First-principles data

At the TM level, tetragonal Sn2ZnY (space group P4/nmm) ((001) plane strained biaxially by -1%) shows a density of states within about 0.2 eV of the Fermi level of 0.402 states/eV per atom.
According to WC, tetragonal In2LiNaSe4 (space group I-4) has a computed smallest direct gap of 1.487 eV.
At the MS0 level, trigonal AlRbGeBr6 (space group P312) (remark: doubtful) shows a mean electron effective mass of 1.06 electron masses.
At the PET-OMAD-S (machine-learned potential) level, rhombohedral AlZnPSe (space group R3m) ((0001) plane strained biaxially by +1.6%) shows a volume of 21.8 Å³ per atom.
At the DFT (PBEsol) level, tetragonal Al2AsSb (space group P-4m2) ((001) plane strained biaxially by -1.2%) shows an energy relative to the unstrained cell of 2.244 meV/atom and a mean in-plane stress, positive in tension of -1.147 GPa.
At the HSE06 hybrid DFT level, trigonal ThNa2P2 (space group P-3m1) (+1.5% [0001] uniaxial strain) shows a computed smallest direct gap of 2.246 eV.
According to HSE06 hybrid DFT, orthorhombic In2SSe2 (space group Imm2) has a volume of 29.4 Å³ per atom.
According to PET-MAD-S 1.6+D3(BJ) (machine-learned potential), triclinic HgI2Br (space group P1) has a formation energy of -0.57 eV per atom.
At the GAM level, monoclinic Pb5SSe4 (space group C2/m) (remark: doubtful) shows a hole mass (harmonic mean over directions) of 0.195 m_e.
According to r2SCAN meta-GGA, Rb2HfCl2Br4 (space group C2/m) (remark: doubtful) has a hole mass (harmonic mean over directions) of 1.308 m_e.
According to rVV10, orthorhombic AgKCsF5 (space group Pmmm) has a computed band gap of 0.00 eV.
At the r2SCAN meta-GGA level, Ag2CdSnTe3Se (space group Cm) shows a mean distance from the Ag site to its 4 nearest neighbours of 2.748 Å.
According to HSE06 hybrid DFT, trigonal K6O2Se (space group P-31m) has a lattice constant a of 6.973 Å, a lattice constant c of 6.906 Å, a density of 1.974 g/cm³ and a mean distance to the nearest neighbour of 2.685 Å.
At the MS2 level, cubic AuSrBaSb (space group F-43m) shows a volume of 32.3 Å³ per atom.
At the DFT (PBEsol) level, Rb2TiF6 (space group Fm-3m) (on the lattice of Cs2TiF6) shows an onset of strong absorption (10 per μm) of 5.363 eV, a reflectance at 589 nm of 4.650 %, a refractive index at 589 nm of 1.550, an extinction coefficient at 589 nm of 0.000, a refractive index at 193 nm of 1.599 and an extinction coefficient at 193 nm of 0.446.
At the DFT (PBEsol) level, orthorhombic CuMgO2 (space group Cmme) (-3% [010] uniaxial strain) shows a density of states within about 0.2 eV of the Fermi level of 0.243 states/eV per atom, an energy relative to the unstrained cell of 6.827 meV/atom and a uniaxial stress, positive in tension of -7.973 GPa.